When GaAl2B2As5 (Imm2) is calculated with BEEF-vdW, the hole mass (harmonic mean over directions) is 0.239 m_e. We ran DFT (r2SCAN) on AgGa2PTe2 (I-4m2, No. 119) (remark: doubtful) and found that its hole mass (harmonic mean over directions) is 0.172 m_e. We ran DFT (r2SCAN) on Cs2Ag2HfS4 (C222) and found that its hole mass (harmonic mean over directions) is 0.919 m_e and its highest zone-centre vibration of the computed cell is 368.3 cm⁻¹. When ordered K0.5Li0.5BO2 (I-4, No. 82) is calculated with r2SCAN+D3(BJ)-ATM, the hole mass (harmonic mean over directions) is 2.088 m_e and the highest zone-centre vibration of the computed cell is 989.7 cm⁻¹. We ran hybrid DFT (HSE06) on InOPS3 (P1, No. 1) (remark: doubtful) and found that its hole mass (harmonic mean over directions) is 1.490 m_e. When Cs2HgSe4Si (I-42m, No. 121) is calculated with r2SCAN+SOC, the hole mass (harmonic mean over directions) is 0.790 m_e. We ran DFT (r2SCAN) on AlNaS4Zn2 (I-42m, No. 121) (remark: doubtful) and found that its hole mass (harmonic mean over directions) is 0.603 m_e. We ran TASK on AuCsO8Se2 (P-1, No. 2) and found that its hole mass (harmonic mean over directions) is 2.873 m_e. We ran TPSS on AsPdY (F-43m, No. 216) (remark: doubtful: the gap is so narrow that the bands may be inverted) and found that its hole mass (harmonic mean over directions) is 0.080 m_e. We ran DFT (r2SCAN) on ordered Ga0.2Sc0.6Al0.2N (P1, No. 1) (remark: doubtful) and found that its hole mass (harmonic mean over directions) is 3.263 m_e. When AgCsH2I4 (I422, No. 97) is calculated with MS0 (remark: doubtful), the hole mass (harmonic mean over directions) is 0.662 m_e. When ordered Cs0.5Rb0.5AuH3 (I-4m2, No. 119) is calculated with DFT (PBEsol), the hole mass (harmonic mean over directions) is 0.405 m_e, the shear modulus (Hill average) is 9.05 GPa, the Young's modulus (Hill average) is 22.93 GPa, the highest zone-centre vibration of the computed cell is 1914 cm⁻¹, the energy of mixing from CsAuH3 and RbAuH3 in the I4/mmm structure is 4.479 meV/atom and the Poisson's ratio (Hill average) is 0.268. When AuVO3 (Cm) is calculated with DFT (r2SCAN), the hole mass (harmonic mean over directions) is 0.882 m_e, the shear modulus (Hill average) is 20.70 GPa, the Young's modulus (Hill average) is 56.35 GPa, the Poisson's ratio (Hill average) is 0.361 and the longitudinal speed of sound in a polycrystal is 3.916 km/s. We ran DFT (PBEsol) on S6Se2Sn3Zr (C2/m, No. 12) (remark: doubtful: the gap is so narrow that the bands may be inverted) and found that its hole mass (harmonic mean over directions) is 0.685 m_e. We ran MS1 on ordered Mg0.5Zn0.5SnAs2 (I-4, No. 82) and found that its hole mass (harmonic mean over directions) is 0.127 m_e and its energy of mixing from ZnSnAs2 and MgSnAs2 in the I-42d structure is 6.562 meV/atom. We ran DFT (PBEsol) on Be4OS3 (Amm2, No. 38) and found that its hole mass (harmonic mean over directions) is 0.540 m_e and its highest zone-centre vibration of the computed cell is 713.0 cm⁻¹.